formula, space group, theory, remark, mixing energy relative to AgBC₄N₄ and AgBC₄P₄ in the P4̄3m structure [meV atom⁻¹]
AgBC₄PN₃, R3m, PBEsol, doubtful: the cell and its end members may not have kept one structure, -27.36
AgBC₄P₃N, R3m, HSE06, doubtful: the cell and its end members may not have kept one structure, -22.79
AgBC₄P₂N₂, Cmm2, TPSS, doubtful: the cell and its end members may not have kept one structure, -28.63